First-principles data

The reaction Al-O + H2S → Al-SH + H-O of one molecule with one Al-O bond in Al2O3 with an amorphous structure (pre-reaction complex at one 1.77 Å bond chosen for its low TS energy, attacked Al coordinated by 4 O, leaving O by 3 Al at 91° and 138° to that bond) was studied in r2SCAN+rVV10 (remark: a learned potential made the glass), where its net Bader charge of the aluminum atom under attack equals 2.49 e, its QTAIM charge of the leaving O atom equals -1.66 e, its net Bader charge on the reacting molecule's S equals -0.08 e and its q_Bader(transferred H) equals 0.02 e.

Within r2SCAN+rVV10, the reaction Al-N + HCl → Al-Cl + H-N of one molecule with one Al-N bond in AlN with an amorphous structure (at one 1.92 Å bond picked as typical, with the attacked Al bonded to 4 N, and the leaving N to 4 Al at angles of 102°, 106° and 124° to the bond, in the product) (remark: a learned potential made the glass; other bonds change too; the molecule falls apart with no barrier) is found to have a net Bader charge of the aluminum atom under attack of 2.39 e, a QTAIM charge of the leaving N atom of -1.98 e, a net Bader charge on the reacting molecule's Cl of -0.97 e and a q_Bader(transferred H) of 0.34 e.

The reaction Al-O + H2O → Al-OH + H-O of one molecule with one Al-O bond in Zr2Al2O7 with an amorphous structure (at one 1.82 Å bond picked as typical, with the attacked Al bonded to 5 O, and the leaving O to 1 Al and 2 Zr at angles of 108° and 136° to the bond, with the molecule beside it, before it reacts) was studied in r2SCAN+rVV10 (remark: a learned potential made the glass; other bonds change too), where its net Bader charge of the aluminum atom under attack equals 2.50 e, its QTAIM charge of the leaving O atom equals -1.42 e, its net Bader charge on the reacting molecule's O equals -1.41 e and its q_Bader(transferred H) equals 0.65 e.

The reaction Al-O + H2O → Al-OH + H-O of one molecule with one Al-O bond in amorphous Al2SiO5 (at one 1.8 Å bond picked as typical, with the attacked Al bonded to 4 O, and the leaving O to 3 Al at angles of 123° and 127° to the bond, in the product) was studied in r2SCAN+rVV10 (remark: a learned potential made the glass; other bonds change too; the attacked bond doesn't fully break), where its net Bader charge of the aluminum atom under attack equals 2.52 e, its QTAIM charge of the leaving O atom equals -1.56 e, its net Bader charge on the reacting molecule's O equals -1.51 e and its q_Bader(transferred H) equals 0.66 e.

Within r2SCAN+rVV10, the reaction Al-O + NH3 → Al-NH2 + H-O of one molecule with one Al-O bond in HfAl2O5 with an amorphous structure (pre-reaction complex at one 1.8 Å bond chosen for its low TS energy, attacked Al coordinated by 4 O, leaving O by 3 Al at 120° and 131° to that bond) (remark: a learned potential made the glass; other bonds change too) is found to have a net Bader charge of the aluminum atom under attack of 2.48 e, a QTAIM charge of the leaving O atom of -1.65 e, a net Bader charge on the reacting molecule's N of -1.40 e and a q_Bader(transferred H) of 0.43 e.